First-principles data

At the DFT-r2SCAN level, Bi1 O7 Y3 [Cmcm] shows an electronic permittivity by r2SCAN of 4.40. At the DFT-r2SCAN level, Cu2 Ge1 Mg1 Se4 [I4̄] shows an electronic permittivity by r2SCAN of 9.95. According to DFT-r2SCAN, Ag2HgSiTeSe3 [P1] has an electronic permittivity by r2SCAN of 8.73. At the DFT-r2SCAN level, Na1 O7 Rb1 S2 [P1̄] shows an electronic permittivity by r2SCAN of 2.24. At the DFT-r2SCAN level, O12 Tl6 W1 [R3̄] shows an electronic permittivity by r2SCAN of 6.99. At the DFT-r2SCAN level, As1 Au1 O4 [C2/c] shows an electronic permittivity by r2SCAN of 3.97. According to DFT-r2SCAN, zinc-blende BePo [F4̄3m] has an electronic permittivity by r2SCAN of 8.37. According to DFT-r2SCAN, arsenopyrite-type RuSbS has an electronic permittivity by r2SCAN of 18.11. In experiments on In2O3 (Ia-3), the electronic permittivity is 4.5. At the DFT-r2SCAN level, corundum-type In2O3 [R-3c] shows an electronic permittivity by r2SCAN of 4.47. According to DFT-r2SCAN, Ga3AlSe4 [P63mc] has an electronic permittivity by r2SCAN of 6.51. At the DFT-r2SCAN level, ZnAlSbTe [Pmn21] shows an electronic permittivity by r2SCAN of 9.01. In experiments on Y2O3 (Ia-3), the electronic permittivity is 3.72 (square of refractive index). According to DFT-r2SCAN, monoclinic Y2O3 [C2/m] has an electronic permittivity by r2SCAN of 4.03.